First-principles data

With r²SCAN+rVV10, we obtain for InGaSbSe (space group P-3m1, trigonal) (orbitals: Ga In Sb Se) an In p-orbital character of the CBM in the freestanding monolayer of 16 %, a monolayer CBM Sb(s) fraction of 2 %, a Sb p-orbital character of the CBM in the freestanding monolayer of 2 %, a monolayer CBM Se(s) fraction of 13 % and a Se p-orbital character of the CBM in the freestanding monolayer of 19 %.